Simulation summary

With AM05, we obtain for NaCsO (P4/nmm, No. 129) (remark: doubtful) a hole effective mass (harmonic mean over directions) of 1.365 mₑ.
Measurements on unstrained CuPt (L1_1 (rhombohedral, ordered), R-3m) find a = 2.7, c = 12.9 Å. Measurements on unstrained CuPt (rhombohedral mineral, R-3m) find a density of 15.63 g/cm³ (calculated from X-ray cell). Calculations on L1₁-ordered CuPt (ε_biax = +3% in the (11-20) plane) with r²SCAN yield a cell parameter along the c axis of 13.17 angstrom, a crystal density of 15.18 g cm⁻³, a mean nearest-neighbour distance of 2.661 angstrom, a smallest first-neighbour distance of copper of 2.661 angstrom, a maximum first-shell bond length around copper of 2.764 angstrom and an out-of-plane strain normal to (11-20) of -2.026 %.
Calculations on PdTi5 (P4/mmm, No. 123) with LDA yield an electronic density of states near the Fermi level (within about 0.2 eV) of 1.259 states/eV per atom.
With PBEsol, we obtain for MgHg2ZnTe4 (I-42m) a cell volume per atom of 32.4 Å3/atom.